First-principles data

[r2SCAN] HfNbV4 in F-43m: N(EF) = 1.47 per eV per atom
[r²SCAN+rVV10] Bi4CaSrZn2 in I4mm: N(EF) = 0.17 per eV per atom
[r2SCAN] CrHf2Ir in Fm-3m: N(EF) = 0.82 per eV per atom
[r2SCAN] CaAuCdIn in Cmc21: N(EF) = 0.39 per eV per atom